Computed values

r²SCAN run on NaLaCdO3 (Imm2) finished: mean electron effective mass = 0.39 electron masses
r²SCAN run on CdCrS2 (I212121) finished: mean electron effective mass = 1.20 electron masses
r²SCAN run on YSnSbO6 (P321) finished: mean electron effective mass = 0.38 electron masses
r²SCAN run on orthorhombic lithium magnesium nitride finished: mean electron effective mass = 0.39 electron masses
r2SCAN+rVV10 run on MnSbSe2I (C2/m) finished: mean electron effective mass = 0.44 electron masses
r2SCAN+rVV10 run on MgGeI4 (P21/m) finished: mean electron effective mass = 0.61 electron masses
r2SCAN+rVV10 run on TlLaSe2 (R-3m) finished: mean electron effective mass = 1.25 electron masses
r2SCAN+rVV10 run on RbSnBr3 (rubidium tin bromide) (R3c) finished: mean electron effective mass = 0.89 electron masses
r²SCAN run on NaSbSe2 (C2/c) finished: mean electron effective mass = 0.31 electron masses
r²SCAN run on AlPS4 (aluminum thiophosphate) (P-42c) finished: mean electron effective mass = 1.12 electron masses
r2SCAN+rVV10 run on CuSe2Cl (P21/c) finished: mean electron effective mass = 0.95 electron masses
r2SCAN+rVV10 run on elpasolite cesium silver bismuth chloride finished: mean electron effective mass = 0.39 electron masses
r2SCAN+rVV10 run on mixed-valence perovskite CsAuI3 finished: mean electron effective mass = 0.20 electron masses
r2SCAN+D4 run on LaBiS2I2 (Pmm2) finished: mean electron effective mass = 0.30 electron masses
r²SCAN run on BiGaTeO6 (P-31c) finished: mean electron effective mass = 0.48 electron masses
r2SCAN+rVV10 run on YInS2 (R-3m) finished: mean electron effective mass = 0.98 electron masses
r2SCAN+U run on La2CuFeO6 (R-3) finished: mean electron effective mass = 1.41 electron masses
r2SCAN+U run on TlCrO3 (Pnma) finished: mean electron effective mass = 0.37 electron masses
r²SCAN run on CaGa2N2 (R-3m) finished: mean electron effective mass = 0.21 electron masses
r2SCAN+D4 run on Lu2AgCuSe4 (Pmn21) finished: mean electron effective mass = 0.68 electron masses
r2SCAN+rVV10 run on rock-salt manganese selenide finished: mean electron effective mass = 1.20 electron masses
r²SCAN run on BeGeN2 (P-4m2) finished: mean electron effective mass = 0.40 electron masses
r²SCAN run on RbLiO (P63/mmc) finished: mean electron effective mass = 0.40 electron masses
r2SCAN+rVV10 run on RbNbS3 (Cmc21) finished: mean electron effective mass = 0.98 electron masses